* Mo in Im-3m, No. 229, vacancy-assisted antimony migration, on Mo's site, paired with a vacancy of Mo: PBEsol on r2SCAN geometries (remark: not checked against measurements) 3D migration barrier 1.74 eV, highest saddle-point energy for solute jumps, relative to the most stable solute–vacancy pair 0.56 eV, solute–vacancy binding energy (positive = attractive) 0.63 eV
* Al in Fm-3m, No. 225, vacancy-assisted iridium migration, on Al's site, paired with a vacancy of Al: r²SCAN (remark: not checked against measurements) 3D migration barrier 1.79 eV, highest saddle-point energy for solute jumps, relative to the most stable solute–vacancy pair 1.79 eV, solute–vacancy binding energy (positive = attractive) 0.08 eV
* ZrC in Fm-3m, Si migration by the vacancy mechanism, on C's site, paired with a vacancy of C: HSE06 on r2SCAN geometries (remark: not checked against measurements; a hybrid on so coarse a k-mesh is unreliable in a metal; activation energies built on it missed their lab check) 3D migration barrier 2.40 eV, highest saddle-point energy for solute jumps, relative to the most stable solute–vacancy pair 2.40 eV
* diffusion of the interstitial O along the coincidence interface of NiAl(110) with Ru(0001), matched at 8:15 surface cells, rotated by 30°, Ru strained by -0.2% and -2.2%: GGA-PBEsol (remark: the same calculation in r2SCAN missed its lab check; an idealized interface) migration energy along [001] 0.72 eV, migration energy along [1-10] 0.58 eV, migration barrier along the easiest direction, referenced to bulk 0.43 eV, migration barrier in the easiest direction minus the bulk's, plus the segregation energy -0.25 eV
* diffusion of the Ru vacancy along the coincidence interface of RuAl(110) with O-terminated α-quartz SiO2(0001), matched at 10:6 surface cells, rotated by 0°, SiO2 strained by 1.1% and -1%: GGA-PBEsol (remark: the same calculation in r2SCAN missed its lab check; an idealized interface; not relaxed in its magnetic state; may depend on the cell's width; the interface was relaxed in a higher electronic state) migration energy along [1-10] 2.80 eV, migration barrier along the easiest direction, referenced to bulk 0.61 eV, migration barrier in the easiest direction minus the bulk's, plus the segregation energy -2.02 eV
* diffusion of the pair of substitutional B and a vacancy on Si sites along the coincidence interface of Si-terminated NiSi2(111) with O-terminated α-quartz SiO2(0001), matched at 7:4 surface cells, rotated by 19.1°, SiO2 strained by 2.4% and 2.4%: RPBE (remark: the same calculation in r2SCAN missed its lab check; an idealized interface; a lower path may exist) migration energy along [-101] 2.41 eV, migration energy along [1-21] 2.41 eV, migration barrier along the easiest direction, referenced to bulk 1.07 eV, migration barrier in the easiest direction minus the bulk's, plus the segregation energy 0.13 eV
* Ni2Si in Pnma, No. 62, Re_{i} migration, axes b < a < c: optB86b-vdW on r2SCAN geometries (remark: not checked against measurements; the whole cell distorts, so it may depend on the cell's size) migration energy along [010] 1.96 eV, 3D migration barrier 2.02 eV, transition-state solution energy of Re, highest saddle, vs. elemental bulk Re 5.76 eV
* Ag in Fm-3m, In migration by the vacancy mechanism, path: the lowest for long-range travel, on Ag's site, paired with a vacancy of Ag: GGA-PBEsol E_mig 0.74 eV
* TiAl3 in I4/mmm, No. 139, vacancy-assisted rhenium migration, starting from Re on Al's site and a vacancy of Al, whose lowest pair has Re moved to Ti's site: PBEsol on r2SCAN geometries (remark: not checked against measurements; activation energies built on it missed their lab check) migration barrier within the (001) plane 1.50 eV, upper limit on the migration energy for diffusion in all three dimensions 2.06 eV, highest saddle-point energy for solute jumps, relative to the most stable solute–vacancy pair 1.50 eV
* diffusion of the pair of substitutional Si and a vacancy on Ta sites along the (10-13) twin boundary in WC-type TaN: RPBE (remark: not checked against measurements) migration energy along [1-210] 2.35 eV, migration energy along [30-3-2] 5.33 eV
* Pd2Si in P-62m, Re migration by the interstitial mechanism: RPBE on r2SCAN geometries (remark: not checked against measurements; a lower path may be missing) migration energy along [001] 2.54 eV, transition-state solution energy of Re, highest saddle, vs. elemental bulk Re 4.80 eV, migration barrier for purely interstitial diffusion, without occupying a host lattice site 2.45 eV
* CoSi2 in Fm-3m, No. 225, vacancy-assisted iridium migration, on Co's site, paired with a vacancy of Co: RPBE on r2SCAN geometries (remark: not checked against measurements; an upper bound; activation energies built on it missed their lab check) 3D migration barrier 2.20 eV, highest saddle-point energy for solute jumps, relative to the most stable solute–vacancy pair 1.65 eV
* Nb4N3 in I4/mmm, No. 139, vacancy-assisted nickel migration, on Nb's site, paired with a vacancy of Nb: r²SCAN (remark: not checked against measurements; a lower path may be missing; activation energies built on it missed their lab check) migration barrier within the (001) plane 3.59 eV, upper limit on the migration energy for diffusion in all three dimensions 3.63 eV, highest saddle-point energy for solute jumps, relative to the most stable solute–vacancy pair 0.84 eV
* diffusion of the pair of substitutional S and a vacancy on Cu sites along the (101)[010] symmetric tilt grain boundary in θ-CuAl2: GGA-PBEsol (remark: not checked against measurements; the defect's lowest form includes an antisite, and might come apart; a path might leave an antisite behind; a lower structure of the clean boundary exists; a lower path may exist) migration energy along [010] 1.66 eV, migration energy along [-101] 1.66 eV, migration barrier along the easiest direction, referenced to bulk 0.47 eV, migration barrier in the easiest direction minus the bulk's, plus the segregation energy -0.14 eV
* RhSi in Pnma, Sn migration by the interstitial mechanism, axes b < a < c: optB86b-vdW on r2SCAN geometries (remark: not checked against measurements) migration energy along [010] 2.36 eV, migration barrier within the (100) plane 2.47 eV, 3D migration barrier 2.55 eV, transition-state solution energy of Sn, highest saddle, vs. elemental bulk Sn 5.66 eV
* TiSi in Pnma, No. 62, vacancy-assisted beryllium migration, on Si's site, paired with a vacancy of Si, axes b < c < a: optB86b-vdW on r2SCAN geometries (remark: not checked against measurements; activation energies built on it missed their lab check) migration energy along [010] 2.61 eV, upper limit on the migration energy for diffusion in all three dimensions 3.18 eV, highest saddle-point energy for solute jumps, relative to the most stable solute–vacancy pair 1.41 eV